DFT results

ScAlSb$_2$ in R3m by PBE => K$_0$ 43 GPa
Al4P3As in R3m by PBE => K$_0$ 79 GPa
zinc-blende CdS in F-43m by PBEsol+D3(BJ) => K$_0$ 73 GPa; vs measured: CdS (wurtzite, P63mc): bulk modulus = 62 GPa (298 K)
YTaO$_4$ in P2$_1$ by PBEsol => K$_0$ 168 GPa
Y3GaO6 in R3 by SevenNet-l3i5 (machine-learned potential) => K$_0$ 139 GPa
CuInSnGeO6 in R3 by MACE-MPA-0 (machine-learned potential) => K$_0$ 125 GPa
Zr$_3$SSe$_5$ in Cm by PET-OMAD-S+D3(BJ) (machine-learned potential) => K$_0$ 44 GPa
Sc2AlInO6 in R3 by MACE-MPA-0 (machine-learned potential) => K$_0$ 174 GPa